DFT results

Within PBEsol+DMFT, TlCoRhTi [I4̄m2, tetragonal] (same cell size and shape as TiRhCoCd) is found to have a largest lasting moment of a d shell in the paramagnet of 0.651 μB, a largest instantaneous moment of a d shell of 1.562 μB and a mass enhancement of the quasiparticles of 1.874.